Computed values

rutile stannic oxide, Ir atom occupying a Sn lattice site (Ir_Sn), charge +1, spin 1, about D2h symmetry, nucleus: Sn with 6 O at 2.06 to 2.07 Å, 4.77 Å from the atom with the most spin, mean of 4 alike by DFT-HSE06 (remark: the isotropic part lacks core polarization) -> principal ¹¹⁹Sn hyperfine coupling constant of smallest magnitude 1.67 MHz, ¹¹⁹Sn HFC tensor principal value (second largest in magnitude) 2.33 MHz, A(¹¹⁹Sn) principal value (largest in magnitude) 2.40 MHz